Calculated properties

With r2SCAN meta-GGA, we obtain for a sheet of WReS4 (Pmmn) (2 layers) a density of states within about 0.2 eV of the Fermi energy of 0.451 states/eV per atom.

With HSE03, we obtain for Ta$_3$Ge$_2$ (P4/mbm) a calculated band-gap energy of 0.00 eV.

Calculations on Ag$_2$MnSiS$_4$ (I-42m) with HSE06 hybrid DFT yield a calculated band-gap energy of 2.37 eV.

Calculations on the (100) facet of Rb$_3$O$_4$F (I4/mmm) (10.1 Å film) with r²SCAN+D3(BJ) yield a density of states within about 0.2 eV of the Fermi energy of 1.565 states/eV per atom.

Calculations on MnCr$_2$SnO$_6$ (R3) with r²SCAN+rVV10 yield a max. atomic spin moment m$_s$ of 4.255 Bohr magnetons.

With r²SCAN+SOC, we obtain for the (11-20) facet of Ti$_4$C$_2$AsP (P-6m2) (4.7 Å film) (remark: doubtful) a density of states within about 0.2 eV of the Fermi energy of 0.425 states/eV per atom.

With GGA-PBEsol, we obtain for an Al-for-Bi substitution in BiO₂Y₂ (I4/mmm) (site fraction 1/5) a density of states within about 0.4 eV of the Fermi energy of 0.239 states/eV per atom.

With HSE06 hybrid DFT, we obtain for the (11-20) facet of CaCu$_2$Al (R3m) (6.3 Å film) an E$_{vac}$ − E$_F$ of 3.47 eV.

With r2SCAN meta-GGA, we obtain for Mg$_2$ScZrAu$_2$Ag$_2$ (P-4m2) a cell parameter a of 4.733 angstrom and a unit cell dimension c of 6.662 angstrom.

Calculations on a neutral oxygen self-interstitial ($\mathrm{O_{i}}$) in SrCuTeO$_6$ (P312) (27-atom cell, from the pure elements) with GGA-PBEsol (remark: doubtful) yield an energy of formation of 0.83 eV.

Calculations on Ir$_8$Rh$_2$Co (C2/m) with HISS yield a density of states within about 0.4 eV of the Fermi energy of 0.646 states/eV per atom, a near-E$_F$ spin polarization of 1.12 % and a max. atomic spin moment m$_s$ of 2.449 Bohr magnetons.

Calculations on aluminum substituting for chromium (AlCr) in Z-phase NbCrN (1 in 8) with PBEsol+DMFT yield a largest persistent d-electron local moment in the paramagnet of 0.306 Bohr magnetons and a largest equal-time local magnetic moment of any d shell of 1.955 Bohr magnetons.

With PET-OMat-S (machine-learned potential), we obtain for Bi substituting for Se (site 1 of 3) in Be2Zn5S4Se3 (R3m) (1 in 9) a substitution energy of 3.42 eV.

With HSE06 hybrid DFT, we obtain for the (001) facet of Ti$_4$CSb$_2$ (I4/mmm) (21.0 Å film) a calculated band-gap energy of 0.00 eV.

Calculations on phosphorus substituting for sulfur (PS) (site 5 of 7) in Ta$_2$W$_2$S$_7$Te (P3m1) (1 in 21) with DFT-LDA yield a density of states within about 0.4 eV of the Fermi energy of 0.354 states/eV per atom.

Calculations on nitrogen substituting for carbon ($\mathrm{N_{C}}$) (next to 3 Nb and 3 Ta) in VNb$_2$TaC$_4$ (R-3m) (1 in 16) with r2SCAN meta-GGA yield a cell parameter a of 3.117 angstrom, a unit cell dimension c of 30.33 angstrom, an average distance from the dopant site to its 6 nearest neighbors of 2.270 angstrom and a per-atom volume change ΔV/V$_0$ of -0.228 %.

Calculations on the (110) facet of Sr$_3$Au$_2$Sn (P4/mmm) (10.7 Å film) with r2SCAN meta-GGA yield an E$_{vac}$ − E$_F$ of 2.77 eV.

Calculations on tungsten substituting for scandium (WSc) in SrMgSc$_2$Au$_4$ (R-3m) (1 in 8) with MACE-MPA-0 (machine-learned potential) yield a substitution energy of 3.77 eV.

With HSE06 hybrid DFT, we obtain for the (100) facet of NaCuF$_3$ (sodium trifluorocuprate) (Pnma) (5.6 Å film) an ionization potential of 8.32 eV.

With GGA-PBEsol, we obtain for the (10-10) facet of Mg$_2$IrAl$_3$ (P6$_3$/mmc) (9.1 Å film) a density of states within about 0.2 eV of the Fermi energy of 0.435 states/eV per atom.

Calculations on Ti2RhPtCu2Al2 (P-4m2) with HSE03 yield a density of states within about 0.4 eV of the Fermi energy of 0.454 states/eV per atom.

Calculations on VCoNi$_2$Si$_5$ (Imm2) with DFT-LDA yield a density of states within about 0.2 eV of the Fermi energy of 0.367 states/eV per atom.

With r2SCAN meta-GGA, we obtain for a neutral indium monovacancy (VIn) (4-fold site) in a sheet of Zn$_2$In$_2$S$_5$ (36-atom cell) a z$_{max}$ − z$_{min}$ of the atomic positions of 12.41 angstrom, an average outward relaxation of the first-neighbor shell around the defect of -0.218 angstrom and a maximum host-atom displacement of 0.382 angstrom.

With DFT-LDA, we obtain for Ti$_5$AlSn$_2$ (I4/mcm) a calculated band-gap energy of 0.00 eV.